DFT results

HSE06 ΔSCF on r²SCAN+rVV10 geometries predicts that a surface Al atom (bonded to H and 3 O; 0.5 Å above the adsorbate-free surface's top heavy atom) beside reacted SiH3(NiPr2) (split into C6H16NSi (on Al and O) and H (on Al)) on Al₂O₃(0001) (α phase, clean surface) (θ = 0.73 nm⁻²) (remark: its lab check passed, but had no case like this; other products may be lower) has a ΔBE(Al 2p3/2) vs. the substrate peak of -1.21 eV. r²SCAN ΔSCF on r²SCAN+rVV10 geometries predicts that a surface Al atom (bonded to 6 Ru and 2 Al, and to O of the adsorbate; level with the adsorbate-free surface's top heavy atom) beside reacted MoO2Cl2 (split into Cl2MoO (on Al and Ru) and O (on Al and Ru)) on bare RuAl (110) substrate (θ = 1.00 nm⁻²) (remark: its lab check passed, but had no case like this; other products may be lower) has a ΔBE(Al 2p3/2) vs. the substrate peak of 0.45 eV, an initial-state component of the Al 2p3/2 binding energy shift with respect to the substrate line of 0.43 eV and an Al 2p3/2 XPS shift due to final-state effects, measured from the substrate's own peak of 0.02 eV. HSE06 ΔSCF on r²SCAN+rVV10 geometries predicts that an Al atom (bonded to O and 2 C, and to N of the surface) of intact adsorbed AlMe2(OiPr) on (0001) face of AlN with three quarters of its outermost aluminum atoms bound to NH₂ and the remainder to NH₃ (θ = 1.00 nm⁻²) (remark: not checked against measurements; the slab has an unscreened polarization field) has an Al 2p3/2 core-electron binding energy shift (ΔCEBE) from Al attached to O and 2 C in gaseous (CH3)2AlOCH(CH3)2 of -2.78 eV. RPBE ΔSCF on r²SCAN+rVV10 geometries predicts that a surface Al atom (bonded to 6 Ni and 4 Al, and to Br of the adsorbate; 0.1 Å above the adsorbate-free surface's top heavy atom; one of 4 alike) beside intact adsorbed TiBr4 on bare NiAl (110) substrate (θ = 1.08 nm⁻²) (remark: its lab check passed, but had no case like this) has a ΔBE(Al 2p3/2) vs. the substrate peak of 0.33 eV. r²SCAN ΔSCF on r²SCAN+rVV10 geometries predicts that an Al atom (in AlClHO; bonded to O and Cl, and to 2 O of the surface) of the adsorbed product of the step O-AlCl2* + H2O → O-AlCl(OH)* + HCl (earlier: AlCl3 monomer binds at O-H and loses Cl as HCl) on α-cristobalite SiO₂(101) surface with 4.9 single silanol groups per nm² (θ = 0.61 nm⁻²) (remark: not checked against measurements; the product may have lower forms) has a ΔBE(Al 2p3/2) vs. gas-phase AlCl₃ (reference Al bonded to 3 Cl) of -1.91 eV, an initial-state contribution to the Al 2p3/2 core-level shift relative to Al bonded to 3 Cl in gas-phase AlCl₃ of -1.54 eV and an Al 2p3/2 BE shift due to final-state effects, referenced to Al with 3 bonded Cl neighbors in AlCl₃ vapor of -0.37 eV.